Simulation summary

Q: What does MACE-MPA-0 (machine-learned potential) give for Ba4PBiO (I4mm, no. 107)?
A: The V/N is 36 Å^3/atom.